RbAgSiF6 in P312 was studied in PBEsol+D3(BJ), where its volume equals 17 Å³ per atom. Within PBEsol, SrLu2HfO6 in R-3, rhombohedral (+2% biaxial strain parallel to (0001)) (remark: doubtful) is found to have a hole mass (harmonic mean over directions) of 1.568 m_e. Pt2Sn3 in P21/m, monoclinic was studied in LDA (remark: doubtful: it includes the strain energy of another functional's geometry), where its energy relative to the P63/mmc structure equals 84.21 meV/atom. Zr2Br5Cl in Amm2 was studied in rVV10, where its density of states within about 0.2 eV of the Fermi level equals 0.461 states/eV per atom, its shear modulus (Hill average) equals 9.08 GPa, its Young's modulus (Hill average) equals 22.48 GPa and its Poisson's ratio (Hill average) equals 0.238. Mg3La3NiPd2 in P-62m, hexagonal was studied in r²SCAN+rVV10, where its density of states within about 0.2 eV of the Fermi level equals 0.732 states/eV per atom. Zn8AlGa in C2/m, monoclinic was studied in HSE06 (remark: doubtful: it relaxed to a cell whose proportions differ from the given one's by over 8%), where its density of states within about 0.2 eV of the Fermi level equals 0.243 states/eV per atom. Within LDA, HgZnSSe in R3m, rhombohedral is found to have a formation energy of -0.5 eV per atom. Within HSE06, Sn2Ge6Se6TeS in Imm2, orthorhombic is found to have a calculated band gap of 0.6 eV. Within PET-OMat-S (machine-learned potential), Cd2ZnSSe2 in Cmc21 (-1.2% uniaxial strain along [100]) is found to have a volume of 26 Å³ per atom. Within r2SCAN, Y2Cr2Si3 in C2/m is found to have a density of 4.564 g/cm³, a mean distance to the nearest neighbour of 2.519 Å, a lattice constant a of 9.597 Å, a lattice constant b of 4.040 Å, a lattice constant c of 7.683 Å and a β of the conventional cell of 116.6 °. RbAgSiCl6 in P312 (at 2 GPa) was studied in r2SCAN, where its median energy of the optical transitions equals 10.06 eV. Within evGW0@r²SCAN, RbLi2InF6 in R-3 is found to have a calculated smallest direct gap of 10.28 eV. Within LDA, W4TeS7 in R3m, rhombohedral is found to have a calculated band gap of 1.0 eV. Within HSE12s, In3Se4 in R-3m (-3.6% uniaxial strain along [1-100]) is found to have a density of states within about 0.2 eV of the Fermi level of 0.153 states/eV per atom. RhCo7 in Fm-3m, cubic (under biaxial strain of +4.5% in the (001) plane, other dimensions fixed) was studied in PBEsol, where its mean distance to the nearest neighbour equals 2.547 Å, its shortest distance from Rh to its first shell of neighbours equals 2.547 Å and its longest distance from Rh to its first shell of neighbours equals 2.602 Å. Within PBEsol, Sr3PbHf2O9 in P-3m1, trigonal is found to have a mean electron effective mass of 0.46 electron masses. BaTi2AlO6 in Cm, monoclinic was studied in HSE06, where its largest spin moment on one atom equals 0.880 μB. Within HSE06, BaPdBN in P4/nmm is found to have a density of states within about 0.2 eV of the Fermi level of 0.059 states/eV per atom. IrMn in P4/mmm, tetragonal (under biaxial strain of +1.5% in the (001) plane, other dimensions fixed) was studied in HSE06, where its calculated band gap equals 0.0 eV. Within rVV10, TaCr4Al3 in P4/mmm is found to have a net magnetic moment of 1.0 μB per atom. Within LDA, CuPtNi2Al2 in Amm2, orthorhombic (ε_[001] = -0.8%, uniaxial) is found to have a density of states within about 0.2 eV of the Fermi level of 0.436 states/eV per atom. Al8P7As in Fmm2, orthorhombic was studied in BLYP, where its hole mass (harmonic mean over directions) equals 0.357 m_e. HfV6P4 in P-6m2 (on the lattice of HfCr6P4) was studied in MACE-MPA-0 (machine-learned potential), where its shear modulus (Hill average) equals 117.4 GPa, its Young's modulus (Hill average) equals 314.7 GPa, its elastic constant C11 equals 483.6 GPa, its elastic constant C12 equals 295.6 GPa, its elastic constant C13 equals 253.6 GPa and its elastic constant C33 equals 415.1 GPa. V2InO6 in C2/m, monoclinic was studied in PBEsol+SOC, where its density of states within about 0.2 eV of the Fermi level equals 0.360 states/eV per atom, its largest spin moment on one atom equals 0.499 μB and its largest orbital moment on one atom, in size equals 0.009 μB.